Relaxed structures from a DFT study of the aqueous half-reaction [Cu(HO2)(H2O2)(O2)(H2O)] + H2O + e⁻ ⇌ [Cu(HO2)3(H2O)2]⁻; ligand, in any protonation state: peroxide

They can include metastable forms and fragments. Learned potentials proposed many of the starting structures.

A dissolved species (1 Cu, 7 H and 8 O atoms, singlet), relaxed in B3LYP-D4 in a continuum of water:
16
pbc="F F F"
Cu -0.076 0.351 0.586
O -1.841 -0.058 0.123
O -2.002 -1.406 -0.276
O -0.454 2.183 0.574
O -1.782 2.533 0.358
O 1.617 0.961 1.146
O 2.626 -0.006 0.915
O 0.357 -1.511 1.068
O 0.744 -0.04 -1.673
H -0.167 -2.115 0.509
H 0.649 -0.971 -1.924
H 2.923 0.18 0.004
H -2.194 2.504 1.244
H -1.881 -1.377 -1.244
H 0.178 0.437 -2.3
H 1.304 -1.666 0.89

A dissolved species (1 Cu, 5 H and 7 O atoms, singlet), relaxed in B3LYP-D4 in a continuum of water:
13
pbc="F F F"
Cu 0.237 0.253 0.098
O 1.929 1.584 -1.639
O 1.861 1.021 -0.375
O 0.501 -0.931 2.591
O 1.121 0.026 1.747
O -1.67 -0.073 -1.874
O -0.434 0.558 -1.613
O -1.437 -0.402 0.816
H -1.99 -0.846 0.146
H 0.971 -1.761 2.387
H -1.416 -0.906 -2.314
H 1.589 2.493 -1.527
H -1.261 -1.017 1.556

A dissolved species (1 Cu, 5 H and 7 O atoms, singlet), relaxed in B3LYP-D4 in a continuum of water:
13
pbc="F F F"
Cu 0.428 0.278 0.857
O 1.055 -0.811 -1.58
O 1.002 0.466 -0.933
O -1.427 1.46 -1.403
O -1.762 1.057 -0.059
O 0.815 1.856 1.744
O 0.251 0.965 2.592
O -0.099 -1.59 0.736
H 0.251 -1.877 -0.136
H -0.484 1.137 -1.457
H 2.006 -1.025 -1.565
H 0.279 -2.185 1.407
H -2.316 0.267 -0.201

A dissolved species (1 Cu, 5 H and 7 O atoms, singlet), relaxed in B3LYP-D4 in a continuum of water:
13
pbc="F F F"
Cu -0.079 -0.826 0.674
O -1.02 -1.461 2.165
O 0.185 -0.947 2.506
O -0.787 1.554 0.796
O 0.456 2.272 0.656
O 1.494 -0.111 -0.087
O 1.418 -0.169 -1.518
O -1.01 -1.211 -0.988
H -1.269 1.791 -0.018
H 1.061 1.534 0.372
H 1.204 0.748 -1.775
H -0.331 -1.048 -1.681
H -1.323 -2.125 -1.101

A dissolved species (1 Cu, 7 H and 8 O atoms, triplet), relaxed in B3LYP-D4 in a continuum of water:
16
pbc="F F F"
Cu -0.293 0.685 -0.101
O -1.289 -0.91 -0.661
O -1.71 -1.722 0.467
O -0.656 0.67 -2.91
O -0.32 1.434 -1.934
O 1.7 -0.781 -0.649
O 1.049 -1.902 -1.286
O -0.455 0.135 1.891
O 0.644 2.414 0.45
H -2.668 -1.551 0.508
H 2.022 -1.164 0.188
H 0.081 -1.662 -1.124
H -0.903 -0.734 1.768
H 0.39 -0.05 2.331
H 1.253 2.78 -0.213
H 1.155 2.357 1.274

A dissolved species (1 Cu, 5 H and 7 O atoms, triplet), relaxed in B3LYP-D4 in a continuum of water:
13
pbc="F F F"
Cu 0.511 0.305 -0.19
O -1.658 -1.209 1.14
O -1.395 -0.558 -0.112
O 3.324 0.426 -0.146
O 2.301 1.201 -0.28
O -0.256 2.051 -0.298
O -1.707 2 -0.286
O 1.419 -1.469 -0.089
H -2.215 -1.96 0.86
H -1.906 0.3 -0.071
H 2.369 -1.25 0.03
H -1.945 2.209 -1.207
H 1.16 -2.045 0.651

A dissolved species (1 Cu, 7 H and 8 O atoms, triplet), relaxed in B3LYP-D4 in a continuum of water:
16
pbc="F F F"
Cu -0.335 0.751 -0.014
O -1.439 -0.746 -0.647
O -1.84 -1.625 0.438
O -0.868 0.98 -2.791
O -0.366 1.617 -1.796
O 1.555 -0.751 -0.736
O 0.842 -1.718 -1.537
O -0.506 0.104 1.947
O 0.697 2.398 0.618
H -1.322 -2.436 0.28
H 1.831 -1.272 0.04
H -0.108 -1.46 -1.325
H -1.004 -0.729 1.777
H 0.331 -0.158 2.364
H 1.303 2.781 -0.039
H 1.228 2.265 1.42

A dissolved species (1 Cu, 5 H and 7 O atoms, triplet), relaxed in B3LYP-D4 in a continuum of water:
13
pbc="F F F"
Cu -0.089 -0.442 -0.89
O 0.94 -1.008 0.653
O 1.918 0.018 0.982
O -1.171 -1.946 -1.825
O -1.255 -0.822 -2.456
O -1.834 -0.013 0.679
O -1.321 -0.557 1.915
O 0.78 1.38 -1.063
H 1.577 0.392 1.815
H -1.871 0.945 0.86
H -0.386 -0.792 1.627
H 1.489 1.287 -0.387
H 1.223 1.558 -1.909

A dissolved species with 12 outer waters (1 Cu, 29 H and 19 O atoms, triplet), relaxed in B3LYP-D4 in a continuum of water:
49
pbc="F F F"
Cu 1.472 -0.252 0.621
O -1.186 -0.774 2.239
O -0.676 -0.364 0.961
O 3.802 0.911 -0.547
O 3.402 -0.135 0.05
O 1.103 1.545 -0.004
O -0.168 2.054 0.491
O 1.897 -2.053 1.335
H -2.188 -0.748 2.085
H -0.755 0.648 0.932
H 2.237 -1.919 2.266
H -0.669 2.324 -0.332
H 1.091 -2.622 1.428
O 2.267 3.855 -0.834
H 1.982 4.539 -0.211
H 1.92 3.004 -0.461
O -1.822 0.435 -2.949
H -2.095 -0.254 -2.3
H -0.837 0.452 -2.91
O 0.637 3.713 -3.104
H -0.227 3.546 -2.671
H 1.245 3.868 -2.345
O 0.697 0.519 3.89
H 0.948 1.306 3.381
H -0.049 0.126 3.389
O 2.687 -1.365 3.784
H 1.988 -0.674 3.903
H 2.543 -2.004 4.499
O 0.901 0.917 -2.672
H 0.947 1.102 -1.7
H 0.918 1.819 -3.06
O 2.818 -0.968 -3.253
H 2.547 -1.376 -4.088
H 2.141 -0.27 -3.085
O -2.529 -1.321 -0.899
H -2.366 -2.294 -0.949
H -1.787 -0.996 -0.346
O -1.814 -3.981 -0.721
H -2.538 -4.596 -0.53
H -1.348 -3.859 0.139
O -1.613 2.801 -1.648
H -2.449 3.241 -1.433
H -1.852 1.962 -2.127
O -3.723 -0.831 1.573
H -4.177 0.026 1.596
H -3.54 -1.004 0.62
O -0.451 -3.4 1.635
H -0.859 -2.59 2.016
H -0.469 -4.062 2.343
